## HfTa2Sn (space group P21/m)
r2SCAN meta-GGA results
interband ε2 (0.5 eV): 64
interband ε2 (0.75 eV): 38
interband ε2 (1 eV): 26
interband ε2 (1.25 eV): 21
interband ε2 (1.5 eV): 25
interband ε2 (2 eV): 20

## ScZrFeNi (space group F-43m)
r2SCAN meta-GGA results
interband ε2 (3 eV): 14
interband ε2 (5 eV): 10

## Sr3In2Sn4 (space group C2/m)
r2SCAN meta-GGA results
interband ε2 (0.5 eV): 14
interband ε2 (0.75 eV): 17
interband ε2 (1 eV): 19
interband ε2 (1.25 eV): 20
interband ε2 (1.5 eV): 22
interband ε2 (2 eV): 22

## Sr<sub>2</sub>Au<sub>4</sub>Sn<sub>3</sub>Sb (space group P-4m2)
r2SCAN meta-GGA results
interband ε2 (3 eV): 12
interband ε2 (5 eV): 5.9